LiNbO3-type ZnGeO₃, Ni substituting for Zn (Ni_{Zn}), 1 in 8 / hybrid DFT (HSE06) / computed largest E_g near the Fermi energy: 3.394 eV / computed HOMO-LUMO gap: 3.394 eV / net spin magnetization integrated over the cell: 2 μ_B / largest atomic spin magnetic moment: 1.731 μ_B